Simulation summary

CsSnGaF6 in P1, -3.6% uniaxial strain along [001] / r²SCAN (remark: doubtful; without LO-TO splitting) / highest Γ-point phonon frequency: 572 cm^-1
CuAgGa2Br8 in C2, pressure: 1.5 GPa / GGA-PBEsol / lowest optical-branch frequency at the BZ center (negative for an imaginary mode): 30.99 cm^-1 / ε∞ (isotropic average): 4.309 / directionally averaged long-wavelength refractive index: 2.076
Zr4AgGa in I422, -2.4% uniaxial strain along [100] / LDA / density of states within about 0.2 eV of the Fermi energy: 1.212 states/eV per atom
RbSiH2 in C2 / HSE / conduction-band effective mass: 0.49 m₀
Cu2Sb-type MnAlGe in P4/nmm, +2% uniaxial strain along [001] / PBEsol+DMFT / maximum long-time d-shell magnetic moment in the paramagnetic phase: 2.225 μ_B / maximum instantaneous local moment of a d shell: 2.760 μ_B
Mg2CdZnO4 in I-42m, +1.6% biaxial strain in the (001) plane / r²SCAN / total energy per atom referenced to zero strain: 1.564 meV per atom / average of the two in-plane principal stresses (tension taken as positive): 1.184 GPa
Hf2TaNbSiGe in C2/c / r2SCAN+SOC (remark: doubtful: it includes the strain energy of another functional's geometry) / formation energy per atom: -0.69 eV per atom
MgCdSn2P2As2 in P1, -1.5% uniaxial strain along [100] / PET-OMat-S (machine-learned potential) (remark: without LO-TO splitting) / highest Γ-point phonon frequency: 342 cm^-1